formula	symmetry	case	theory	lowest optical phonon at the zone centre (negative if imaginary) [cm⁻¹]
Al2CuAg	P2/m, No. 10	biaxial ε_∥ = +2.4%, (001) plane	PBE	92.79